Compound  Theory  Nearest-neighbor Rh distance at the saddle point of the minimum-barrier hop [Å]  Height above the topmost atom of the clean surface at the saddle point of the lowest-barrier hop [Å]  Bader charge at the transition state for the most favourable hop [e]  Absolute Hirshfeld spin moment of the adatom at the saddle point of the easiest hop [μB]
lone Au adatom on 1.5% biaxially compressed Rh(111)  PBEsol  2.58  2.18  -0.14  0.00